According to PBEsol, Li2UN2 (11-20) (space group P-3m1) (6.9 Å slab) has a D(E) averaged from about 0.2 eV below to about 0.2 eV above EF of 0.857 states/eV per atom, a degree of spin polarisation around EF of 85.30 % and a largest on-site spin moment of 1.274 μ_B.
At the r2SCAN level, the (010) surface of La5NiTe2 (space group Pbam) (18.8 Å film) shows a surface energy σ of 0.72 J m-2.